DFT results

monoclinic Ga2O3, Sb at the Ga position, charge +1, spin 1/2, on the Ga site with 6 O at a mean 2.00 Å, about Cs symmetry, nucleus: Ga with 4 O at 1.82 to 1.89 Å, 3.51 Å from the atom with the most spin, mean of 3 alike | PBEsol on HSE06 geometries (remark: this charge is never the stable one) | ⁶⁹Ga nuclear quadrupole coupling eQV_zz/h 20.6 MHz | spin density integrated over the atom's Voronoi cell 0.005 electrons